Computed values

AlPSe3 (R3), 2D slab, 1L
functional: r2SCAN+D3(BJ)
reciprocal of the direction-averaged inverse hole effective mass: 0.366 mₑ

Y5Si3 (Fmmm), Al atom occupying a Si lattice site (10-fold site), 1 of 12 replaced
functional: HSE06
ΔE_sub: 0.63 eV

Zr2BN(100) slab (Cmcm), 8.3 Å thick film
functional: HISS
mean density of states in a window of roughly ±0.2 eV centred on EF: 0.311 states/eV per atom

Sc2CrF8(110) slab (C2/m), 10.2 Å thick film
functional: r2SCAN+rVV10
surface energy σ: 0.92 J m-2

Cs2BiF6(110) slab (Fm-3m), 9.9 Å thick film
functional: r2SCAN
⟨dNN⟩: 2.346 Å
film thickness (nucleus to nucleus): 9.302 Å
shortest interatomic distance: 2.070 Å

Sr2BiI(11-20) slab (R-3m), 9.7 Å thick film
functional: vdW-DF3-opt1
remark: doubtful: it includes the strain energy of another functional's geometry
surface energy σ: 0.60 J m-2

Ni2AlO4 (I41/amd)
functional: PBEsol
mean density of states in a window of roughly ±0.4 eV centred on EF: 0.532 states/eV per atom
spin polarization near the Fermi level: 77.53 %
maximum local spin moment: 1.187 μ_B

Sr2IrGa2 (C2/m), (010) surface, 6.5 Å film
functional: PBEsol
calculated electronic band gap: 0.00 eV

Y3ScO (Pm-3m), neutral Sc vacancy, 35-atom cell
functional: HSE06
mean density of states in a window of roughly ±0.4 eV centred on EF: 0.975 states/eV per atom

YAsO (Imm2), (100) surface, 5.9 Å film
functional: BLYP
remark: doubtful: it includes the strain energy of another functional's geometry
surface energy σ: 0.79 J m-2

La2FeIn8 (P4/mmm), Ni atom occupying a Fe lattice site, 1 of 4 replaced
functional: PBEsol
remark: not the ground state; doubtful
mean density of states in a window of roughly ±0.4 eV centred on EF: 0.521 states/eV per atom
spin polarization near the Fermi level: -4.63 %
total magnetic moment per cell: 1.392 μ_B
maximum local spin moment: 1.894 μ_B

TiSn2PtSe8 (P2/m), neutral vacancy on the Se sublattice (next to 2 Sn and 1 Ti), 24-atom supercell, elemental reference states
functional: rVV10
formation energy E_f: 0.75 eV

Na2AuCoO4 (Amm2), (010) surface, 3.6 Å film
functional: HSE06
remark: not the ground state
maximum local spin moment: 1.734 μ_B

Fe2Co2Al7 (C2/m), (010) surface, 11.1 Å film
functional: r2SCAN
mean density of states in a window of roughly ±0.2 eV centred on EF: 0.405 states/eV per atom
spin polarization near the Fermi level: -23.47 %
maximum local spin moment: 2.259 μ_B

Co3PtNi2, (100)-oriented film, film thickness ~11 Å, plane indexed on the ordered lattice, Fe replacing the outermost Ni atoms
functional: r2SCAN
E_vac − EF: 4.23 eV

Pb7SnS8 (P4/mmm), neutral vacancy on the Pb sublattice (site 1 of 4), 32-atom supercell, elemental reference states
functional: AM05
remark: doubtful: a reported test of magnetic order or of stability may not show what is said of it
formation energy E_f: 2.06 eV